DFT results

formula; space group; functional; remark; result
TlAlF6; R-3, no. 148; r²SCAN+rVV10; -; volume 12.2 A^3/atom
Pt5Al; P-62m, no. 189; DFT-r2SCAN; -; net magnetization 0.00 μB/atom
Ba3PdV4(PO4)8; P1; DFT-HSE06; the magnetic order is undecided; "maximum local magnetic moment 0.79 μB; magnetisation μ0M 0.07 T; energy by which FM order is favored over the best competing order 0.0 meV per magnetic atom"
Cu3ZnAlSnO6; C2, no. 5; DFT-r2SCAN; -; net magnetization 0.00 μB/atom
Al2PI2Br; I-4; PBE0; -; "calculated lowest direct bandgap 3.67 eV; volumetric mass density 3.69 g/cm^3; decomposition energy (negative if stable) 71 meV/atom"
Ba2Cu3O5; Cmmm; r²SCAN+U; -; bulk modulus 105 GPa
Tl3Mo4O12; R-3, no. 148; r²SCAN+U; -; "modulus of rigidity 9 GPa; E-modulus 22 GPa"
LaPS; Pnma, no. 62; r²SCAN+rVV10; -; net magnetization 0.00 μB/atom